BiFe2SbO8 (Imm2)
functional: r2SCAN+U
V/N: 12 Å³/atom

CuInSn2SiN4 (P21/c)
functional: r2SCAN+rVV10
V/N: 15 Å³/atom